Computed values

Q: What does transition-state theory on r2SCAN+rVV10 give for (cyclopentadienyl)tris(dimethylamido)hafnium adsorbed on a full inhibitor layer of 2,2,6,6-tetramethyl-3,5-heptanedione (enol) (bound by Hthd → C11H19O2* + ½ H2; 1.3 per nm²) on bare Cu(111) slab (1.48 nm² supercell, gas pressure 10 Pa) (remark: not checked against measurements; the inhibitors move aside, over an unknown barrier; with estimated vibrations)?
A: The log10 of the equilibrium fractional coverage by the intact molecule, ignoring reactions (250 °C) is -6.8.

Q: What does RPBE ΔSCF on r2SCAN+rVV10 geometries give for a surface N atom (bonded to 5 Ti, and to Mo of the adsorbate; 0.1 Å below the adsorbate-free surface's top heavy atom) beside intact adsorbed MoO2Cl2 on bare (100) face of TiN (surface coverage 0.86 nm⁻²) (remark: its lab check passed, but had no case like this)?
A: The core-level N 1s binding energy (from the Fermi level, calibrated to one measured line) is 397.87 eV and the core-level N 1s binding-energy shift (relative to the substrate's own line) is 0.65 eV.

Q: What does GGA-PBEsol give for Cu diffusion along the Σ5 (310)[001] symmetric tilt grain boundary in fcc Au (remark: the same calculation in r2SCAN missed its lab check; may depend on the cell's width)?
A: The migration barrier of the pair of substitutional Cu and a vacancy on Au sites (along [1-30]) is 0.69 eV.

Task: estimate the rev-vdW-DF2 result for CH3CHCH3 adsorbed on Al-terminated γ-TiAl(110) (remark: this method missed its lab check).
Answer: formation energy (against CH4(g) and H2(g)) 1.84 eV

Task: estimate the GGA-PBEsol result for the Σ57(871)[-111] STGB in bcc W (remark: the same calculation in r2SCAN missed its lab check).
Answer: grain boundary energy 1.984 J/m²

Task: estimate the binary-encounter-Bethe (BEB) theory on Hartree-Fock orbitals with an ωB97M-V threshold result for gaseous PF2 (name: phosphorus difluoride) (remark: not checked against measurements).
Answer: total electron-impact ionization cross section at 10 eV 0.0900 Å², total electron-impact ionization cross section at 12 eV 0.269 Å², total electron-impact ionization cross section at 15 eV 0.551 Å², total electron-impact ionization cross section at 20 eV 1.14 Å², total electron-impact ionization cross section at 30 eV 2.56 Å² and total electron-impact ionization cross section at 50 eV 4.01 Å²

Task: estimate the r2SCAN meta-GGA result for Cu solute atom at an Cd lattice site, coherent TB on (111), in cubic CdTe (#216) (rotational twin, charge state -1) (remark: not checked against measurements).
Answer: segregation energy (on the site nearest the fault plane, negative if bound, from the side of the polar fault on which the guest's energy is lower) 0.023 eV and segregation energy (on the lowest site near the fault, negative if bound, from the side of the polar fault on which the guest's energy is lower) 0.001 eV

Q: What does optB88-vdW//rev-vdW-DF2 give for the reaction RuO3(OH)* + H* → RuO3* + H2O* on Ru(10-15) (remark: the same calculation in rev-vdW-DF2 missed its lab check; the saddle is only one stage's, and another may be higher; DFT didn't follow the whole path)?
A: The activation barrier from the separately adsorbed reactants is 1.19 eV.

Task: estimate the r2SCAN+rVV10 result for free-standing monolayer 1H-MoS2 with a 21.8°, S-S-bonded 5-7 tilt boundary and one adsorbed Ag atom (in its adsorbed configuration) (remark: this method missed its lab check).
Answer: distance from the sheet's mid-plane 3.12 Å

Task: estimate the r2SCAN on HSE06 geometries result for P_O in monoclinic InGaZnO4 (#10) (Ga and Zn ordered in rows, charge 0, spin 1/2, on the O site with 2 Ga and 2 Zn at a mean 2.03 Å, about Cs symmetry, nucleus: Ga with 3 O at 1.84 to 1.90 Å and 1 P at 2.21 Å, 2.21 Å from the atom with the most spin, mean of 2 alike) (remark: this charge is never the stable one).
Answer: quadrupole coupling eQVzz/h of ⁶⁹Ga 21.2 MHz and net spin on the atom (in its Voronoi cell) -0.002 electrons

Q: What does rev-vdW-DF2 give for the surface step CCHCHCHCC* + O* → CCCHCHCC* + OH* on the (111) face of molybdenum (remark: this method missed its lab check)?
A: The activation barrier from the separately adsorbed reactants is 1.39 eV.

Task: estimate the HSE06 ΔSCF on r2SCAN+rVV10 geometries result for a Br atom (bonded to H, and to Hf of the surface; donating an H bond to O) of intact adsorbed HBr on hydroxylated m-HfO2(-111) with terminal and bridging OH coverages of 2.3 and 2.3 nm⁻² (surface coverage 0.76 nm⁻²) (remark: its lab check passed, but had no case like this; at best metastable, as a reacted form is lower).
Answer: core-level Br 3d5/2 binding energy (from the vacuum level of the adsorbate-free surface, calibrated to one measured line) 75.06 eV

Q: What does HSE06 hybrid DFT give for zirconium-substituted P21/c HfO2 (25% of cation sites) with the dopants filling adjacent cation planes in turn, the planes stacked along the polar phase's b axis (no external stress, supercell composition Hf24Zr8O64)?
A: The mean static permittivity (at fixed strain) is 17.5, the lowest principal static permittivity (at fixed strain) is 14.8, the middle principal static permittivity (at fixed strain) is 18.0 and the highest principal static permittivity (at fixed strain) is 19.8.

Task: estimate the r2SCAN meta-GGA result for interstitial O in amorphous In-Ga-Zn oxide (In:Ga:Zn = 5:1:6) (at a site where it rests at charge 0 as a peroxide ion, with O bonded to Zn at 2.05 Å, Zn at 2.16 Å, In at 2.22 Å, and O bonded to Zn at 1.94 Å, Zn at 2.24 Å, In at 2.32 Å, Zn at 2.46 Å) (remark: a learned potential made the glass; not checked against measurements, and a related check on crystals missed; the RPA puts such levels lower in energy; one site in one model).
Answer: transition level below conduction band (0/-2) 0.53 eV

Task: estimate the HSE06 hybrid DFT result for an Al_Si-Ni_i pair in Si (charge 0, spin 1/2, about Cs symmetry, nucleus: Si with 4 Si at 2.34 to 2.45 Å and 1 Ni at 2.38 Å, 2.38 Å from the atom with the most spin, mean of 2 alike) (remark: the isotropic part lacks core polarization).
Answer: isotropic ²⁹Si hyperfine coupling a 15.2 MHz and axial ²⁹Si hyperfine coupling b (A∥ = a + 2b) 1.49 MHz

Task: estimate the r2SCAN+rVV10 + SOC result for Cr_Zr in free-standing monolayer 1T-ZrS2 (remark: depends on the cell's size; one charge is never the lowest in HSE06 (negative U); such values missed their lab check).
Answer: transition level above valence band (+1/0) -0.10 eV, transition level below conduction band (+1/0) 1.59 eV and transition level relative to the vacuum level (+1/0) -6.86 eV

Q: What does r2SCAN+rVV10 give for the reaction H2S(g) → SH* + H* (dissociative adsorption) at the two atoms of one dimer (bare As and bare As) on clean (001) surface of GaAs in the β2(2×4) structure (top dimer, 2.55 nm² surface cell) (remark: not checked against measurements; the adsorbed state is at another site)?
A: The adsorption energy before reaction (negative if bound) is -0.78 eV.

Task: estimate the r2SCAN+rVV10 with HSE06 band edges result for interstitial Ar in alpha-SnO (P4/nmm) (in the growth that favours it most, with chemical potentials relative to the elements of 0 eV for Ar) (remark: an unsure finite-size correction; a lower state may be missing; not converged with the cell's size; not checked against measurements).
Answer: formation energy with Fermi level at valence band top (charge 0) 4.48 eV and formation energy with Fermi level in mid gap 4.48 eV

Q: What does HISS give for regular bond between two silicon atoms near the Si(001)/SiO2 interface (0.2 Å into the amorphous SiO2 from interface 2, total charge 0, reaction: Si-Si + HCl → Si-Cl + H-Si) (remark: one path at one site in one model; an end point may not be fully relaxed; more than one step, with one saddle converged; the path dips below its end; not checked against measurements)?
A: The reverse barrier is 1.03 eV.

Q: What does HSE06 hybrid DFT give for Cu on Al's site in alpha-Al2O3 (R-3c) (charge -1, spin 1/2, about C1 symmetry, nucleus: O with 3 Al at 1.80 to 1.92 Å and 1 Cu at 2.16 Å, 2.16 Å from the atom with the most spin)?
A: The net p spin on the atom (in its PAW sphere) is 0.014 electrons.

Q: What does r2SCAN ΔSCF on r2SCAN+rVV10 geometries give for a surface Zr atom (bonded to 6 O, and to F of the adsorbate; 1.5 Å below the adsorbate-free surface's top heavy atom; one of 2 alike) beside reacted ClF3 (split into ClF (on O) and 2 × F (on Zr)) on hydroxylated (-111) surface of monoclinic ZrO2 with 4.5 bridging OH groups per nm² (surface coverage 0.75 nm⁻²) (remark: its lab check passed, but had no case like this; other products may be lower; less sure for a transition metal in a compound)?
A: The core-level Zr 3d5/2 binding-energy shift (relative to the substrate's own line) is 0.12 eV, the initial-state part of the Zr 3d5/2 shift (relative to the substrate's own line) is -0.07 eV and the final-state (screening) part of the Zr 3d5/2 shift (relative to the substrate's own line) is 0.19 eV.

Q: What does detailed balance with unit sticking on optB88-vdW//rev-vdW-DF2 give for NH3 adsorbed on Co(0001) (remark: the same calculation in rev-vdW-DF2 missed its lab check on binding energies)?
A: The log10 of the desorption rate constant in s⁻¹ (200 °C) is 6.8, the log10 of the desorption rate constant in s⁻¹ (300 °C) is 8.2 and the log10 of the desorption rate constant in s⁻¹ (400 °C) is 9.2.

Q: What does CCSD(T)//ωB97X-D3(BJ) give for the SiF2 + F⁺ + 2e⁻ channel in the electron ionization of gas-phase SiF3 (remark: not checked against measurements)?
A: The thermochemical threshold energy at 0 K is 21.83 eV.

Task: estimate the B2GP-PLYP-D3(BJ)//ωB97X-D3(BJ) result for the dissociative attachment process e + SiCl2(SH) → Cl⁻ + SiCl(SH) in the gas phase (remark: not checked against measurements).
Answer: thermochemical threshold energy at 0 K -0.69 eV